Calculated properties

| Formula | Space group | Method | Result |
|---|---|---|---|
| F8Sr2Zr | I-42m, tetragonal | DFT (r2SCAN) | electric field gradient V_zz at Sr 4.43 ×10²¹ V/m²; EFG asymmetry parameter η at the Sr site 0.03; magnitude of the Sr quadrupole coupling constant 32.7 MHz; highest zero-field quadrupole resonance frequency of the Sr nuclei 5.45 MHz; electric field gradient V_zz at Zr 8.79 ×10²¹ V/m²; EFG asymmetry parameter η at the Zr site 0.00 |
| KBa2UO5 | Immm | r2SCAN+U | electric field gradient V_zz at K 2.53 ×10²¹ V/m²; EFG asymmetry parameter η at the K site 0.01; magnitude of the K quadrupole coupling constant 3.68 MHz; highest zero-field quadrupole resonance frequency of the K nuclei 1.84 MHz; electric field gradient V_zz at Ba 10.6 ×10²¹ V/m²; EFG asymmetry parameter η at the Ba site 0.85 |